Computed values

Formula  Space group  Case  Method  Remark  Result
4H-SiC  -  Ge incorporated on the C sublattice, 4H, C(h) site, neutral defect, directionally averaged  PBEsol (partly with r2SCAN force constants) + T-matrix and Boltzmann transport  the same calculation in r2SCAN missed its lab check  lattice thermal conductivity at 300 K (1e17 defects/cm³) 422 W/(m K); lattice thermal conductivity at 300 K (1e18 defects/cm³) 398 W/(m K); lattice thermal conductivity at 300 K (1e19 defects/cm³) 310 W/(m K); lattice thermal conductivity at 300 K (1e20 defects/cm³) 170 W/(m K)
corundum (Al2O3)  -  Ag incorporated on the Al sublattice, q = -2, Ag relaxed off-site, no electron–phonon scattering, defect density 1e20 cm⁻³, isotropic average  HSE06 (partly with r2SCAN force constants) + T-matrix and Boltzmann transport  the same calculation in r2SCAN missed its lab check on dopants that give free carriers; the defect's scattering is probably a little low; may not be converged in the phonon mesh  lattice thermal conductivity at 300 K (free paths limited by boundaries to 20 nm) 10.1 W/(m K); lattice thermal conductivity at 300 K (free paths limited by boundaries to 100 nm) 15.1 W/(m K); lattice thermal conductivity at 300 K (free paths limited by boundaries to 1000 nm) 20.6 W/(m K)
diamond (C)  -  substitutional W, defect conc. 1E20/cm³, zero charge, 2 unpaired e⁻  PBEsol (partly with r2SCAN force constants) + T-matrix and Boltzmann transport  the same calculation in r2SCAN missed its lab check; leaves out scattering by the defect's spin or reorientation; from a small supercell, whose images affect the defect strongly  lattice thermal conductivity at 300 K (with only the defect's mass change) 495 W/(m K); lattice thermal conductivity at 300 K (with only the defect's force-constant change) 681 W/(m K)
rhombohedral ZnInGaO4  R3m  F interstitial, ordered structure, charge state -1, phonon-carrier scattering neglected, directionally averaged  r2SCAN + T-matrix and Boltzmann transport  this method missed its lab check on dopants that give free carriers; the defect's scattering is probably a little low; the real, disordered material conducts heat much less well  lattice thermal conductivity at 300 K (1e17 defects/cm³) 24.8 W/(m K); lattice thermal conductivity at 300 K (1e18 defects/cm³) 24.7 W/(m K); lattice thermal conductivity at 300 K (1e19 defects/cm³) 24.2 W/(m K); lattice thermal conductivity at 300 K (1e20 defects/cm³) 20.9 W/(m K); lattice thermal conductivity at 300 K (1e21 defects/cm³) 12.8 W/(m K)
beta-Ga2O3  C2/m  O vacancy, threefold-coordinated O site with two octahedral Ga neighbors, charge state +2, free-carrier scattering neglected, defect concentration 1×10²⁰ cm⁻³, directionally averaged  PBEsol (partly with r2SCAN force constants) + T-matrix and Boltzmann transport  the same calculation in r2SCAN missed its lab check on dopants that give free carriers; the defect's scattering is probably a little low; a lower structure may have been missed; this charge state may not be the stable one  lattice thermal conductivity at 300 K (free paths limited by boundaries to 20 nm) 4.59 W/(m K); lattice thermal conductivity at 300 K (free paths limited by boundaries to 100 nm) 6.71 W/(m K); lattice thermal conductivity at 300 K (free paths limited by boundaries to 1000 nm) 9.65 W/(m K)
zinc-blende AlP  -  Sn incorporated on the P sublattice, charge state -1, free-carrier scattering neglected  r2SCAN + T-matrix and Boltzmann transport  this method missed its lab check on dopants that give free carriers; the defect's scattering is probably a little low  lattice thermal conductivity at 300 K (1e17 defects/cm³) 105 W/(m K); lattice thermal conductivity at 300 K (1e18 defects/cm³) 100 W/(m K); lattice thermal conductivity at 300 K (1e19 defects/cm³) 81.3 W/(m K); lattice thermal conductivity at 300 K (1e20 defects/cm³) 42.8 W/(m K); lattice thermal conductivity at 300 K (1e21 defects/cm³) 14.4 W/(m K)
zinc-blende GaP  F-43m  Y incorporated on the Ga sublattice, neutral charge state  r2SCAN + T-matrix and Boltzmann transport  this method missed its lab check  lattice thermal conductivity at 300 K (1e17 defects/cm³) 102 W/(m K); lattice thermal conductivity at 300 K (1e18 defects/cm³) 89.9 W/(m K); lattice thermal conductivity at 300 K (1e19 defects/cm³) 62.5 W/(m K); lattice thermal conductivity at 300 K (1e20 defects/cm³) 33.3 W/(m K); lattice thermal conductivity at 300 K (1e21 defects/cm³) 14.3 W/(m K)
wurtzite AlN  -  P incorporated on the N sublattice, direction-averaged, at a neutral defect density of 1e20 cm^-3  HSE06 (partly with r2SCAN force constants) + T-matrix and Boltzmann transport  the same calculation in r2SCAN missed its lab check  lattice thermal conductivity at 300 K (with only the defect's mass change) 290 W/(m K); lattice thermal conductivity at 300 K (with only the defect's force-constant change) 208 W/(m K)
cubic BP  -  Cl incorporated on the P sublattice, q = +2, defect density 1×10²⁰ cm⁻³, without phonon-carrier scattering  PBEsol (partly with r2SCAN force constants) + T-matrix and Boltzmann transport  the same calculation in r2SCAN missed its lab check on dopants that give free carriers; from a small supercell, whose images affect the defect strongly  lattice thermal conductivity at 300 K (with only the defect's mass change) 478 W/(m K); lattice thermal conductivity at 300 K (with only the defect's force-constant change) 183 W/(m K)
wurtzite GaN  -  Cr incorporated on the Ga sublattice, 1 × 10^20 defects per cm^3, each with charge +1 and 2 unpaired electrons, no scattering by free carriers, mean over crystal directions  HSE06 (partly with r2SCAN force constants) + T-matrix and Boltzmann transport  the same calculation in r2SCAN missed its lab check on dopants that give free carriers; the defect's scattering is probably a little low; leaves out scattering by the defect's spin or reorientation; the change in the bonds probably reaches beyond the atoms calculated; from a small supercell, whose images affect the defect strongly  lattice thermal conductivity at 300 K (with only the defect's force-constant change) 203 W/(m K)
wurtzite ZnO  P6_3mc  In incorporated on the Zn sublattice, q = +1, defect density 1×10²⁰ cm⁻³, without phonon-carrier scattering  PBEsol (partly with r2SCAN force constants) + T-matrix and Boltzmann transport  the same calculation in r2SCAN missed its lab check on dopants that give free carriers; the defect's scattering is probably a little low  lattice thermal conductivity at 300 K (perpendicular to c) 35.1 W/(m K); lattice thermal conductivity at 300 K (along c) 37.3 W/(m K)
Si-I  -  substitutional Br, charge state +1, free-carrier scattering neglected  r2SCAN + T-matrix and Boltzmann transport  this method missed its lab check on dopants that give free carriers; rough, as it's largely extrapolated to long waves; rough, as its electronic state depends on the k-points  lattice thermal conductivity at 300 K (1e21 defects/cm³) 20.7 W/(m K)